Calculated properties

Compound & Space group & System & Method & Result \\
\hline
W$_2$InCsO$_8$ & P$\bar{3}$m1 & - & DFT-PBEsol & elastic tensor component C$_{33}$ 22.70 GPa; elastic tensor component C$_{44}$ 12.98 GPa; ν (Hill average) 0.253; speed of sound (longitudinal, polycrystalline) 3.061 km/s; polycrystalline transverse sound velocity 1.760 km/s; Debye temperature Θ$_D$ from the average sound velocity 213.4 K \\
NbCu2 & P6/mmm & on the lattice of NbAu2 & MS-PBEl & electronic density of states near the Fermi level (within about 0.2 eV) 0.383 states/eV per atom; avg. Fermi velocity v$_F$ 4.217 10⁵ m/s \\
B$_3$P$_2$Sb & P3m1 & - & DFT-PBEsol & ΔE$_f$ -0.02 eV/atom \\
BaMgCd & P-6m2 & - & DFT-PBEsol & electronic density of states near the Fermi level (within about 0.2 eV) 0.811 states/eV per atom; avg. Fermi velocity v$_F$ 4.195 10⁵ m/s; Hill shear modulus 10.94 GPa; Hill Young's modulus E$_H$ 28.06 GPa; elastic tensor component C$_{11}$ 53.04 GPa; elastic tensor component C$_{12}$ 23.00 GPa \\